Crystal & Symmetry & Theory & Result \\
\hline
Rb2ZnCl4 & Pnma & r2SCAN + SOC & magnitude of the valence-band spin splitting 0.00 meV; k-linear spin-splitting coefficient of the valence band 0.00 eV Å; spin-splitting energy ΔE (CB) 0.00 meV; conduction-band spin-splitting coefficient α 0.00 eV Å \\
Cs$_8$H$_3$Br$_4$Cl & R$\bar{3}$m & r2SCAN + SOC & magnitude of the valence-band spin splitting 0.00 meV; k-linear spin-splitting coefficient of the valence band 0.00 eV Å; spin-splitting energy ΔE (CB) 0.00 meV; conduction-band spin-splitting coefficient α 0.00 eV Å \\
ordered Ge$_{0.75}$Si$_{0.25}$O$_2$ & P3$_2$21 & r2SCAN + SOC & magnitude of the valence-band spin splitting 0.00 meV; spin-splitting energy ΔE (CB) 0.00 meV \\
ZnIr$_2$S$_4$ & Fd$\bar{3}$m & r2SCAN + SOC & magnitude of the valence-band spin splitting 0.00 meV; k-linear spin-splitting coefficient of the valence band 0.00 eV Å; spin-splitting energy ΔE (CB) 0.00 meV; conduction-band spin-splitting coefficient α 0.00 eV Å \\
SrCaI2Br2 & C2/m & r2SCAN + SOC & magnitude of the valence-band spin splitting 0.00 meV; k-linear spin-splitting coefficient of the valence band 0.00 eV Å; spin-splitting energy ΔE (CB) 0.00 meV; conduction-band spin-splitting coefficient α 0.00 eV Å \\
Ba$_5$Ge$_2$Br$_2$ & Cmce & r2SCAN + SOC & magnitude of the valence-band spin splitting 0.00 meV; k-linear spin-splitting coefficient of the valence band 0.00 eV Å; spin-splitting energy ΔE (CB) 0.00 meV; conduction-band spin-splitting coefficient α 0.00 eV Å \\
C$_9$H$_{10}$ClN$_3$O$_5$Ru & P$\bar{1}$ & r2SCAN + SOC & magnitude of the valence-band spin splitting 0.00 meV; k-linear spin-splitting coefficient of the valence band 0.00 eV Å; spin-splitting energy ΔE (CB) 0.00 meV; conduction-band spin-splitting coefficient α 0.00 eV Å \\
C$_{14}$H$_{19}$NO & P2$_1$ & r2SCAN + SOC & magnitude of the valence-band spin splitting 0.00 meV; spin-splitting energy ΔE (CB) 0.00 meV \\
K$_5$Hf$_2$F$_{13}$ & C2/m & r2SCAN + SOC & magnitude of the valence-band spin splitting 0.00 meV; k-linear spin-splitting coefficient of the valence band 0.00 eV Å; spin-splitting energy ΔE (CB) 0.00 meV; conduction-band spin-splitting coefficient α 0.00 eV Å \\
LaThN$_2$I & P2$_1$/m & r2SCAN + SOC & magnitude of the valence-band spin splitting 0.00 meV; k-linear spin-splitting coefficient of the valence band 0.00 eV Å; spin-splitting energy ΔE (CB) 0.00 meV; conduction-band spin-splitting coefficient α 0.00 eV Å \\
C$_2$H$_{18}$MgN$_2$O$_{12}$S$_2$ & P$\bar{1}$ & r2SCAN + SOC & magnitude of the valence-band spin splitting 0.00 meV; k-linear spin-splitting coefficient of the valence band 0.00 eV Å; spin-splitting energy ΔE (CB) 0.00 meV; conduction-band spin-splitting coefficient α 0.00 eV Å \\
Cs2PbIBrCl2 & I4mm & r2SCAN + SOC & magnitude of the valence-band spin splitting 0.00 meV; k-linear spin-splitting coefficient of the valence band 0.20 eV Å; spin-splitting energy ΔE (CB) 0.00 meV; conduction-band spin-splitting coefficient α 0.13 eV Å \\
CaZrTeO$_6$ & P312 & r2SCAN + SOC & magnitude of the valence-band spin splitting 2 meV; spin-splitting energy ΔE (CB) 0.00 meV \\
TlVO2F2 & P21/m & r2SCAN + SOC & magnitude of the valence-band spin splitting 0.00 meV; k-linear spin-splitting coefficient of the valence band 0.00 eV Å; spin-splitting energy ΔE (CB) 0.00 meV; conduction-band spin-splitting coefficient α 0.00 eV Å \\
rhombohedral perovskite HgTiO$_3$ & R$\bar{3}$c & r2SCAN + SOC & magnitude of the valence-band spin splitting 0.00 meV; k-linear spin-splitting coefficient of the valence band 0.00 eV Å; spin-splitting energy ΔE (CB) 0.00 meV; conduction-band spin-splitting coefficient α 0.00 eV Å \\
Ta4Pt5Ge5 & I-4 & r2SCAN + SOC & magnitude of the valence-band spin splitting 18 meV; spin-splitting energy ΔE (CB) 13 meV; conduction-band spin-splitting coefficient α 0.21 eV Å \\